Calculated properties

| formula | method | remark | adsorption energy from the free atom (negative if bound) [eV] |
|---|---|---|---|
| lone Cu adatom on an Mg-doped Cu(111) surface (1/4 of top-layer sites substituted) | DFT-PBEsol | the same calculation in r2SCAN+rVV10 missed its lab check on metal adatoms; the added element's arrangement is assumed | -3.377 |
| Pt/Pt(1 ML)/Ru(0001) with the overlayer pseudomorphic, single adatom | r²SCAN+rVV10 | this method missed its lab check on metal adatoms; the added element's arrangement is assumed | -4.214 |
| lone W adatom on an Pt-doped W(110) surface (1/4 of top-layer sites substituted) | RPBE | the same calculation in r2SCAN+rVV10 missed its lab check on metal adatoms; the added element's arrangement is assumed | -6.521 |
| a single Cu adatom on Ta(110) with Mg in a quarter of its top layer | r²SCAN+rVV10 | this method missed its lab check on metal adatoms; the added element's arrangement is assumed | -4.059 |
| isolated Ru adatom on Mo(110) whose top layer contains Mn at a fraction of 1/4 | RPBE | the same calculation in r2SCAN+rVV10 missed its lab check on metal adatoms; the added element's arrangement is assumed | -5.641 |
| single Ru adatom on a coherently strained Cu bilayer on a substrate of Rh(111) | RPBE | the same calculation in r2SCAN+rVV10 missed its lab check on metal adatoms; the program warned about an electronic state; the added element's arrangement is assumed | -2.843 |